DFT results

r2SCAN predicts that AlIn2N4Y (C2/m, monoclinic) has an average of the 6 shortest interatomic distances from the In site of 2.341 Å.